Simulation summary

When an O atom (bonded to 2 In and 1 Ga; 2.73 Å from the defect) at interstitial H (charge +1; as a hydroxyl; nearest metals Ga at 2.4 Å, Zn at 2.6 Å, Ga at 3.2 Å, In at 3.2 Å and Ga at 3.4 Å) in amorphous InGaZnO4 of low density (4.75 g/cm³) is calculated with r2SCAN (remark: such values missed their lab check; a learned potential made the glass; includes a lasting rearrangement of the glass), the C_Q (e²qQ/h) of ¹⁷O is 5.27 MHz and the electric field gradient asymmetry parameter is 0.54.